Computed values

| Crystal | Theory | Remark | Electron injection barrier [eV] | Hole injection barrier [eV] |
|---|---|---|---|---|
| tetragonal barium tungstate (001) contacted by cubic nickel(100) | r2SCAN+rVV10 with HSE06 band edges | this method failed a lab check: a barrier's change between two metals on one substrate | 1.70 | 4.51 |
| palladium(111)–single-layer gallium telluride interface | r2SCAN+rVV10 with HSE06 band edges | this method failed a lab check: a barrier's change between two contacts, against spectra | 0.962 | 1.16 |
| tetragonal lead titanate (100) contacted by cubic ErMg(110) | r2SCAN+rVV10 with HSE06 band edges | this method failed a lab check: a barrier's change between two metals on one substrate; 4f levels left out | 0.145 | 2.71 |
| ruthenium(0001)–single-layer zirconium triselenide interface | r2SCAN+rVV10 with HSE06 band edges | the sheet didn't stay whole; this method failed a lab check: a barrier's change between two contacts, against spectra | 0.124 | 1.10 |